First-principles data

Task: estimate the vdW-DF-cx result for YAgS2 (yttrium silver sulfide) in C2.
Answer: average volume per atom 22 Å3/atom

Q: What does HSE12s give for NiCu3 intermetallic in Pm-3m?
A: The average volume per atom is 12 Å3/atom.

Task: estimate the DFT-r2SCAN result for NaScAg2Cl6 (sodium scandium silver chloride) in R3 (+1.5% (0001) biaxial strain).
Answer: calculated E_gap 3.2 eV

Task: estimate the HSEsol+SOC result for Ti2V intermetallic in Cmcm.
Answer: calculated E_gap 0.0 eV

Task: estimate the PET-OMAD-S (machine-learned potential) result for TiNb3 intermetallic in Fm-3m.
Answer: G_VRH 17.60 GPa, Hill-averaged Young's modulus 50.55 GPa, elastic stiffness constant C11 167.2 GPa, elastic stiffness constant C12 115.5 GPa, elastic stiffness constant C44 13.55 GPa and Poisson's ratio (Voigt–Reuss–Hill average) 0.436
Measurements on Ti0.25Nb0.75 (alloy, Im-3m) find a Young's modulus of 104 GPa (298 K, dynamic impact).

Task: estimate the optB88-vdW result for SnTe (tin monotelluride) in Cmcm (remark: without LO-TO splitting).
Answer: maximum zone-center phonon frequency (no LO-TO splitting) 181 cm⁻¹

Q: What does MACE-MPA-0 (machine-learned potential) give for Ga2SeTe2 in Cc?
A: The E_form is -0.4 eV atom⁻¹.

Task: estimate the DFT-r2SCAN result for AlAs (aluminium arsenide) (+1.5% (001) biaxial strain).
Answer: energy relative to the unstrained structure 3.728 meV/atom and average in-plane stress (tensile positive) 1.718 GPa